Simulation summary

PBE0-D4//rev-vdW-DF2 predicts that solid Ba(C5Me5)2(thf)2 (C2/c molecular crystal with 4 formula units in the primitive unit cell) (remark: the same calculation in rev-vdW-DF2 missed its lab check on differences between like compounds; melting and decomposition are ignored; this method overstates metal-organics' vapor pressures, on average over tenfold) has a decadic logarithm of the saturation pressure p_sat in Pa at 25 °C of -6.9, a decadic logarithm of the saturation pressure p_sat in Pa at 200 °C of 3.1, a decadic logarithm of the saturation pressure p_sat in Pa at 250 °C of 4.7, a decadic logarithm of the saturation pressure p_sat in Pa at 300 °C of 6.0 and a sublimation temperature T_sub at a vapour pressure of 1 mmHg of 447 K.
r2SCAN+rVV10//rev-vdW-DF2 gives solid Cr(C9H12O3)(CO)3 (C9H12O3 has SMILES COc1cc(OC)cc(OC)c1) (R3c molecular crystal with 2 formula units in the primitive unit cell) (remark: the same calculation in rev-vdW-DF2 missed its lab check on differences between like compounds; melting and decomposition are ignored) a decadic logarithm of the saturation pressure p_sat in Pa at 25 °C of -7.4, a decadic logarithm of the saturation pressure p_sat in Pa at 125 °C of -1.3, a decadic logarithm of the saturation pressure p_sat in Pa at 175 °C of 0.7, a decadic logarithm of the saturation pressure p_sat in Pa at 225 °C of 2.3 and a sublimation temperature T_sub at a vapour pressure of 1 mmHg of 493 K.
r2SCAN+rVV10//rev-vdW-DF2 gives solid C6H18AsCl2NSi2 (SMILES C[Si](C)(C)N([As](Cl)Cl)[Si](C)(C)C) (P-1 molecular crystal with 2 formula units in the primitive unit cell) (remark: the same calculation in rev-vdW-DF2 missed its lab check on differences between like compounds; melting and decomposition are ignored) a decadic logarithm of the saturation pressure p_sat in Pa at 25 °C of -0.1, a decadic logarithm of the saturation pressure p_sat in Pa at 50 °C of 1.2, a decadic logarithm of the saturation pressure p_sat in Pa at 100 °C of 3.1, a decadic logarithm of the saturation pressure p_sat in Pa at 150 °C of 4.6 and a sublimation temperature T_sub at a vapour pressure of 1 mmHg of 346 K.
rev-vdW-DF2 predicts that solid In(C5H10NOS)3 (C5H10NOS has SMILES CCN(CC)C(=O)[S-]) (molecular crystal, space group P-1, 2 formula units per primitive cell) (remark: this method missed its lab check on differences between like compounds; melting and decomposition are ignored; this method overstates metal-organics' vapor pressures, on average over tenfold; a very soft mode may overstate the entropy and pressure; this functional's sublimation energies depend on the pseudopotentials) has a decadic logarithm of the saturation pressure p_sat in Pa at 175 °C of -0.4.
PBE0-D4//rev-vdW-DF2 gives solid Re(C9H18N)O3 (C9H18N has SMILES CC1(C)CCCC(C)(C)[N-]1) (molecular crystal, space group Pnma, 4 formula units per primitive cell) (remark: the same calculation in rev-vdW-DF2 missed its lab check on differences between like compounds; melting and decomposition are ignored; this method overstates metal-organics' vapor pressures, on average over tenfold) a decadic logarithm of the saturation pressure p_sat in Pa at 25 °C of -0.9, a decadic logarithm of the saturation pressure p_sat in Pa at 75 °C of 1.5, a decadic logarithm of the saturation pressure p_sat in Pa at 125 °C of 3.3, a decadic logarithm of the saturation pressure p_sat in Pa at 175 °C of 4.7 and a sublimation temperature T_sub at a vapour pressure of 1 mmHg of 364 K.
rev-vdW-DF2 gives solid Ga2(tBu)4(CH5N2)2 (CH5N2 has SMILES C[N-]N) (molecular crystal, space group P21/c, 2 formula units per primitive cell, hypothetical packing copied from the Al analogue, an ordered model of a disordered crystal) (remark: this method missed its lab check on differences between like compounds; melting and decomposition are ignored; this method overstates metal-organics' vapor pressures, on average over tenfold; this functional's sublimation energies depend on the pseudopotentials) a decadic logarithm of the saturation pressure p_sat in Pa at 25 °C of -5.3, a decadic logarithm of the saturation pressure p_sat in Pa at 125 °C of 0.4, a decadic logarithm of the saturation pressure p_sat in Pa at 175 °C of 2.2, a decadic logarithm of the saturation pressure p_sat in Pa at 225 °C of 3.7 and a sublimation temperature T_sub at a vapour pressure of 1 mmHg of 445 K.